First-principles data

[DFT-PBEsol] Zn8SeTe7 (P3m1), biaxially strained by -2% in the (10-10) plane: volume = 26.6 A^3/atom
[DFT-r2SCAN] Si2TeS3 (C2): mass density = 3.017 g cm⁻³, mean NN distance = 2.203 Å, a = 10.38 Å, b = 5.683 Å, unit-cell parameter c = 6.058 Å, conventional unit cell angle β = 120.4 degrees